Task: estimate the LAK with a full core hole on r2SCAN geometries result for an O atom (neighbours Ga at 1.87 Å (which has 4 O), Ga at 1.92 Å (4 O), In at 2.11 Å (5 O); 2.56 Å from the defect) at an O vacancy (charge +2; the missing O was bonded to 2 In and 2 Ga; nearest metals Ga at 2.2 Å, In at 2.3 Å, Ga at 2.3 Å, In at 2.7 Å and Zn at 3.0 Å) in InGaZnO₄ with an amorphous structure (1 eV broadening, energy scale calibrated to ZnO's measured peak) (remark: not checked against measurements; a learned potential made the glass; includes a lasting rearrangement of the glass).
Answer: O K-edge absorption intensity at the top of peak 1 of 4 (as a cross section) 0.92 Mb, σ_peak (O K-edge, 2nd of 4 peaks) 0.74 Mb, maximum cross-section of the 3rd of 4 peaks in the O K-edge absorption spectrum 0.60 Mb and oxygen K-edge X-ray absorption cross section at peak 4 of 4 0.41 Mb